CuGa₃As₂Te₂(101) surface (C2, no. 5)
functional: r2SCAN+rVV10
E_surf: 0.6 J/m^2